Calculated properties

crystal  symmetry  case  method  remark  result
tantalum(III) nitride  P-62m  scandium substitutional on tantalum (Sc_Ta), lowest-energy inequivalent site, rich limits bounded by the elemental phases or spontaneous vacancy formation, competing compounds not considered  PBEsol on r²SCAN geometries  not checked against measurements; may not be converged with the cell's size  Sc impurity formation energy in the Ta-rich limit, referenced to bulk Sc -1.86 eV; Sc impurity formation energy in the N-rich limit, referenced to bulk Sc -4.55 eV
Mo3Al  Pm-3n  scandium substitutional on aluminum (Sc_Al)  optB86b-vdW on r²SCAN geometries  not checked against measurements  solution energy of Sc relative to bulk Sc and bulk Al 1.60 eV